amorphous SiO2 with 4.1 Si-CH3 groups/nm², intact adsorbed Zr(NMe2)4, adsorbate coverage of 0.69 per nm² by r²SCAN on r²SCAN+rVV10 geometries (remark: one small patch, and a learned potential made the glass) => shift of the vacuum level by the adsorbate (relative to the adsorbate-free surface) 0.13 eV
hydroxylated α-Al2O3(0001), with 15.3 bridging OH per nm², reacted hexafluoroacetylacetone (enol) (split into C5HF6O2 (with no bond to the surface) and H (on O)), coverage 0.73 per nm² by r²SCAN on r²SCAN+rVV10 geometries (remark: other products may be lower) => shift of the vacuum level by the adsorbate (relative to the adsorbate-free surface) 1.00 eV
H/Si(100)-(2×1) (1 ML, one H per dimer atom), adsorbed product of the step Si-H* + Hf(NEtMe)4 → Si-Hf(NEtMe)3* + HNEtMe, adsorbate coverage of 0.85 per nm² by r²SCAN on r²SCAN+rVV10 geometries (remark: the product may have lower forms) => shift of the vacuum level by the adsorbate (relative to the adsorbate-free surface) -0.88 eV
monoclinic HfO2(-111) hydroxylated to 2.3 bridged and 2.3 terminal OH groups/nm², adsorbed product of the step O-H* + (O)2Hf(NEtMe)2* → (O)3Hf(NEtMe)* + HNEtMe (earlier: Hf(NEtMe)4 binds at O-H and loses NEtMe as HNEtMe, then the grafted group loses NEtMe as HNEtMe to another O-H), adsorbate coverage of 0.76 per nm² by r²SCAN on r²SCAN+rVV10 geometries (remark: the product may have lower forms) => shift of the vacuum level by the adsorbate (relative to the adsorbate-free surface) -0.39 eV